{"compound": "amorphous In₂O₃", "system": "O atom (bonded to 4 In; 3.17 Å from the defect) at interstitial H (charge -1; as H on metal; nearest metals In at 1.9 Å, In at 2.7 Å, In at 2.9 Å, In at 3.1 Å and In at 3.2 Å)", "method": "r2SCAN", "remark": "such values missed their lab check; a learned potential made the glass; usually not the lowest form at this charge", "quadrupole coupling C_Q of ¹⁷O [MHz]": -1.92, "field-gradient asymmetry η": 0.26}
{"compound": "amorphous Ga-Zn oxide (Ga:Zn = 5:1)", "system": "O atom (bonded to 3 Ga; 2.68 Å from the defect) at an O vacancy holding one H (charge -1; as H on metal; the missing O was bonded to 3 Ga; nearest metals Ga at 1.6 Å, Ga at 1.7 Å, Ga at 2.2 Å, Ga at 3.2 Å and Ga at 3.3 Å)", "method": "HSE06 on r²SCAN geometries", "remark": "such values missed their lab check; a learned potential made the glass; metals trap two of the electrons", "quadrupole coupling C_Q of ¹⁷O [MHz]": 6.25}
{"compound": "a-In-Zn-O (cation ratio In:Zn = 1:2)", "system": "O atom (neighbours Zn at 1.87 Å (which has 4 O), Zn at 2.06 Å (4 O), In at 2.17 Å (6 O), Zn at 2.18 Å (4 O); 2.55 Å from the defect) at interstitial H (charge -1; as H on metal; nearest metals Zn at 1.6 Å, Zn at 1.7 Å, In at 2.8 Å, Zn at 2.8 Å and Zn at 3.3 Å)", "method": "LAK on r²SCAN geometries", "remark": "such values missed their lab check; a learned potential made the glass; usually not the lowest form at this charge", "quadrupole coupling C_Q of ¹⁷O [MHz]": 4.56, "field-gradient asymmetry η": 0.62}
{"compound": "non-crystalline In–Ga–Zn oxide with [In]:[Ga]:[Zn] = 1:2:1", "system": "O atom (bonded to 1 In, 1 Ga and 1 Zn; 3.82 Å from the defect) at an O vacancy holding one H (charge +1; as H on metal; the missing O was bonded to 1 In and 2 Zn; nearest metals Zn at 1.9 Å, In at 1.9 Å, Zn at 1.9 Å, Ga at 3.5 Å and Ga at 3.7 Å)", "method": "r2SCAN", "remark": "such values missed their lab check; a learned potential made the glass; includes a lasting rearrangement of the glass", "quadrupole coupling C_Q of ¹⁷O [MHz]": 5.06, "field-gradient asymmetry η": 0.62}
{"compound": "amorphous Ga₂O₃", "system": "O atom (bonded to 3 Ga at 1.82 to 1.94 Å), defect-free, quenched sample 5", "method": "HSE06 on r²SCAN geometries", "remark": "such values missed their lab check; a learned potential made the glass", "quadrupole coupling C_Q of ¹⁷O [MHz]": 5.75}
{"compound": "amorphous In-Ga-Zn oxide (In:Ga:Zn = 3:2:1)", "system": "O atom (bonded to 2 In and 1 Ga; to 2 In, 1 Ga and 1 Zn without the defect; 3.64 Å from the defect) at interstitial H (charge -1; as a hydroxyl; nearest metals Ga at 2.3 Å, Ga at 2.5 Å, In at 2.6 Å, In at 3.1 Å and In at 3.2 Å)", "method": "HSE06 on r²SCAN geometries", "remark": "such values missed their lab check; a learned potential made the glass; metals trap two of the electrons, and in HSE06 such forms are almost never as stable as charge +1; includes a lasting rearrangement of the glass", "quadrupole coupling C_Q of ¹⁷O [MHz]": -4.52}
{"compound": "a-Ga-Zn-O (cation ratio Ga:Zn = 2:1)", "system": "O atom (bonded to 3 Ga; 2.96 Å from the defect) at interstitial H (charge -1; as a hydroxyl; nearest metals Ga at 2.3 Å, Zn at 2.5 Å, Ga at 2.7 Å, Zn at 2.8 Å and Ga at 2.9 Å)", "method": "r2SCAN", "remark": "such values missed their lab check; a learned potential made the glass; metals trap two of the electrons", "quadrupole coupling C_Q of ¹⁷O [MHz]": 5.63, "field-gradient asymmetry η": 0.25}
{"compound": "a-In-Ga-O (cation ratio In:Ga = 1:5)", "system": "O atom (bonded to 1 In and 2 Ga; 3.13 Å from the defect) at an O vacancy holding two H (charge 0; as two H on metals; the missing O was bonded to 1 In and 2 Ga; nearest metals Ga at 1.6 Å, Ga at 2.1 Å, In at 2.4 Å, Ga at 3.2 Å and Ga at 3.6 Å)", "method": "LAK on r²SCAN geometries", "remark": "such values missed their lab check; a learned potential made the glass", "quadrupole coupling C_Q of ¹⁷O [MHz]": 4.12}
{"compound": "a-Ga-Zn-O (cation ratio Ga:Zn = 1:1)", "system": "O atom (bonded to 2 Ga and 1 Zn; to 3 Ga without the defect; 3.99 Å from the defect) at interstitial H (charge -1; as a hydroxyl; nearest metals Zn at 2.2 Å, Zn at 2.3 Å, Zn at 2.4 Å, Zn at 2.5 Å and Zn at 2.8 Å)", "method": "LAK on r²SCAN geometries", "remark": "such values missed their lab check; a learned potential made the glass; metals trap two of the electrons; includes a lasting rearrangement of the glass", "quadrupole coupling C_Q of ¹⁷O [MHz]": -4.07}
{"compound": "amorphous In-Ga-Zn oxide (In:Ga:Zn = 5:1:6)", "system": "O atom (bonded to 1 In, 1 Ga and 2 Zn at 1.86 to 2.25 Å), defect-free, quenched sample 7", "method": "r2SCAN", "remark": "such values missed their lab check; a learned potential made the glass; the sign means little, as η is near 1", "quadrupole coupling C_Q of ¹⁷O [MHz]": 3.77, "field-gradient asymmetry η": 0.92}
{"compound": "non-crystalline In–Ga–Zn oxide with [In]:[Ga]:[Zn] = 4:1:1", "system": "O atom (bonded to 3 In and 1 Ga; 3.53 Å from the defect) at an O vacancy (charge 0; the missing O was bonded to 3 In and 2 Zn; nearest metals In at 1.5 Å, In at 2.3 Å, In at 2.4 Å, Zn at 2.4 Å and Zn at 2.5 Å)", "method": "LAK on r²SCAN geometries", "remark": "such values missed their lab check; a learned potential made the glass", "quadrupole coupling C_Q of ¹⁷O [MHz]": -2.88}
{"compound": "amorphous In-Ga-Zn oxide (In:Ga:Zn = 2:1:3)", "system": "O atom (bonded to 2 In, 1 Ga and 1 Zn at 1.84 to 2.36 Å), defect-free, quenched sample 5", "method": "HSE06 on r²SCAN geometries", "remark": "such values missed their lab check; a learned potential made the glass", "quadrupole coupling C_Q of ¹⁷O [MHz]": 2.38}
{"compound": "a-In-Ga-O (cation ratio In:Ga = 3:1)", "system": "O atom (bonded to 3 In; 3.77 Å from the defect) at an O vacancy holding one H (charge -1; as H on metal; the missing O was bonded to 3 In and 1 Ga; nearest metals In at 2.1 Å, In at 2.2 Å, Ga at 2.5 Å, In at 2.7 Å and In at 3.6 Å)", "method": "r2SCAN", "remark": "such values missed their lab check; a learned potential made the glass; it may ionize in a larger cell; metals trap two of the electrons, and in HSE06 such forms are almost never as stable as charge +1", "quadrupole coupling C_Q of ¹⁷O [MHz]": 4.03, "field-gradient asymmetry η": 0.79}
{"compound": "a-In-Ga-O (cation ratio In:Ga = 2:1)", "system": "O atom (bonded to 3 In and 1 Ga at 1.92 to 2.24 Å), defect-free, quenched sample 3", "method": "r2SCAN", "remark": "such values missed their lab check; a learned potential made the glass", "quadrupole coupling C_Q of ¹⁷O [MHz]": 2.03, "field-gradient asymmetry η": 0.51}
{"compound": "a-In-Zn-O (cation ratio In:Zn = 2:1)", "system": "O atom (bonded to 3 In and 1 Zn; 3.81 Å from the defect) at interstitial H (charge +1; as a hydroxyl; nearest metals Zn at 2.4 Å, In at 2.6 Å, In at 2.8 Å, In at 2.8 Å and In at 3.4 Å)", "method": "LAK on r²SCAN geometries", "remark": "such values missed their lab check; a learned potential made the glass; includes a lasting rearrangement of the glass", "quadrupole coupling C_Q of ¹⁷O [MHz]": 1.55}
{"compound": "a-In-Zn-O (cation ratio In:Zn = 5:1)", "system": "O atom (bonded to 3 In; 1.88 Å from the defect) at interstitial H (charge +1; as a hydroxyl; nearest metals In at 2.6 Å, In at 2.8 Å, In at 2.9 Å, In at 2.9 Å and In at 3.1 Å)", "method": "HSE06 on r²SCAN geometries", "remark": "such values missed their lab check; a learned potential made the glass", "quadrupole coupling C_Q of ¹⁷O [MHz]": 4.27}
{"compound": "non-crystalline In–Ga–Zn oxide with [In]:[Ga]:[Zn] = 3:1:1", "system": "O atom (bonded to 3 In and 1 Ga; 2.87 Å from the defect) at an O vacancy (charge 0; the missing O was bonded to 4 In; nearest metals In at 1.8 Å, In at 2.1 Å, In at 2.4 Å, In at 2.6 Å and In at 3.8 Å)", "method": "LAK on r²SCAN geometries", "remark": "such values missed their lab check; a learned potential made the glass", "quadrupole coupling C_Q of ¹⁷O [MHz]": -2.67}
{"compound": "a-In-Ga-O (cation ratio In:Ga = 1:2)", "system": "O atom (bonded to 1 In and 3 Ga; 3.17 Å from the defect) at interstitial H (charge -1; as a hydroxyl; nearest metals Ga at 2.5 Å, In at 2.7 Å, Ga at 2.8 Å, Ga at 3.0 Å and In at 3.1 Å)", "method": "LAK on r²SCAN geometries", "remark": "such values missed their lab check; a learned potential made the glass; metals trap two of the electrons, and in HSE06 such forms are almost never as stable as charge +1", "quadrupole coupling C_Q of ¹⁷O [MHz]": 2.56}
{"compound": "amorphous InGaZnO₄", "system": "O atom (bonded to 2 In and 2 Zn; 2.48 Å from the defect) at an O vacancy holding one H (charge -1; as H on metal; the missing O was bonded to 2 In and 1 Zn; nearest metals In at 1.8 Å, In at 1.9 Å, Zn at 2.2 Å, Ga at 2.8 Å and Ga at 3.0 Å)", "method": "r2SCAN", "remark": "such values missed their lab check; a learned potential made the glass; the structure isn't a minimum in HSE06; it may ionize in a larger cell; metals trap two of the electrons, and in HSE06 such forms are almost never as stable as charge +1", "quadrupole coupling C_Q of ¹⁷O [MHz]": -2.74, "field-gradient asymmetry η": 0.60}
{"compound": "a-Ga-Zn-O (cation ratio Ga:Zn = 1:2)", "system": "O atom (of a hydroxyl; neighbours Zn at 1.94 Å (which has 4 O), Zn at 2.11 Å (4 O); H at 0.974 Å; 0.97 Å from the defect) at interstitial H (charge -1; as a hydroxyl; nearest metals Zn at 2.4 Å, Ga at 2.6 Å, Zn at 2.6 Å, Ga at 2.6 Å and Zn at 3.0 Å)", "method": "HSE06 on r²SCAN geometries", "remark": "such values missed their lab check; a learned potential made the glass; metals trap two of the electrons, and in HSE06 such forms are almost never as stable as charge +1; the sign means little, as η is near 1", "quadrupole coupling C_Q of ¹⁷O [MHz]": 5.65, "field-gradient asymmetry η": 0.91}
{"compound": "a-In-Ga-O (cation ratio In:Ga = 1:1)", "system": "O atom (bonded to 3 In; 3.34 Å from the defect) at an O vacancy holding one H (charge -1; as H on metal; the missing O was bonded to 2 In and 1 Ga; nearest metals Ga at 1.9 Å, In at 2.3 Å, In at 2.5 Å, In at 3.6 Å and Ga at 3.7 Å)", "method": "r2SCAN", "remark": "such values missed their lab check; a learned potential made the glass; it may ionize in a larger cell; metals trap two of the electrons, and in HSE06 such forms are almost never as stable as charge +1", "quadrupole coupling C_Q of ¹⁷O [MHz]": 5.78, "field-gradient asymmetry η": 0.47}
{"compound": "a-In-Zn-O (cation ratio In:Zn = 1:5)", "system": "O atom (bonded to 2 In and 2 Zn; 3.31 Å from the defect) at interstitial H (charge -1; as a hydroxyl; nearest metals Zn at 2.4 Å, Zn at 2.5 Å, Zn at 2.7 Å, Zn at 2.8 Å and In at 2.8 Å)", "method": "r2SCAN", "remark": "such values missed their lab check; a learned potential made the glass; it may ionize in a larger cell; metals trap two of the electrons, and in HSE06 such forms are almost never as stable as charge +1; includes a lasting rearrangement of the glass", "quadrupole coupling C_Q of ¹⁷O [MHz]": 1.75, "field-gradient asymmetry η": 0.84}
{"compound": "non-crystalline In–Ga–Zn oxide with [In]:[Ga]:[Zn] = 1:4:1", "system": "O atom (bonded to 2 Ga and 1 Zn; 3.93 Å from the defect) at interstitial H (charge +1; as a hydroxyl; nearest metals Ga at 2.3 Å, Ga at 2.6 Å, In at 2.7 Å, Zn at 3.0 Å and Ga at 3.2 Å)", "method": "HSE06 on r²SCAN geometries", "remark": "such values missed their lab check; a learned potential made the glass", "quadrupole coupling C_Q of ¹⁷O [MHz]": 5.22}
{"compound": "non-crystalline In–Ga–Zn oxide with [In]:[Ga]:[Zn] = 2:1:2", "system": "O atom (bonded to 1 In, 2 Ga and 1 Zn; 2.65 Å from the defect) at an O vacancy holding one H (charge +1; as H on metal; the missing O was bonded to 2 In and 1 Zn; nearest metals In at 2.1 Å, Zn at 2.5 Å, Zn at 2.6 Å, In at 2.7 Å and Zn at 3.2 Å)", "method": "r2SCAN", "remark": "such values missed their lab check; a learned potential made the glass", "quadrupole coupling C_Q of ¹⁷O [MHz]": 2.08, "field-gradient asymmetry η": 0.49}